Q: What does LDA give for trigonal Pt2AgB (platinum silver boride) (P-3m1)?
A: The calculated energy band gap is 0.00 eV.

Task: estimate the HSE06 result for tetragonal Na2GaF5 (sodium gallium fluoride) (P4/mmm) (remark: doubtful).
Answer: harmonic mean of the directional hole effective masses 3.229 mₑ